Computed values

| Formula | Space group | System | Functional | sub-direct-gap refractive index n(150 nm) | Birefringence at 150 nm (if below the direct band gap) |
|---|---|---|---|---|---|
| Be(BF₄)F | Cc | gap: HSE06, wavelength: 150, thickness: 500 | r²SCAN+rVV10 with independent particles and HSE06's gap, at 150 nm | 1.39 | 0.004 |